gallium(III) nitride, complex of a substitutional Fe impurity at the Ga site and a substitutional S impurity at the N site, charge 0, spin 2, about Cs symmetry, nucleus: Ga with 4 N at 1.91 to 1.97 Å, 3.15 Å from the atom with the most spin, mean of 2 alike
functional: r²SCAN on HSE06 geometries
e²qQ/h for ⁶⁹Ga: -9.35 MHz
net unpaired spin inside the atomic Voronoi polyhedron: 0.009 electrons

monoclinic gallia, substitutional Ca impurity at the Ga site, charge 0, spin 1/2, on the Ga site with 6 O at a mean 2.00 Å, about C1 symmetry, nucleus: Ga with 6 O at 1.94 to 2.08 Å, 4.41 Å from the atom with the most spin
functional: PBEsol on HSE06 geometries
e²qQ/h for ⁶⁹Ga: 11.4 MHz
net unpaired spin inside the atomic Voronoi polyhedron: 0.000 electrons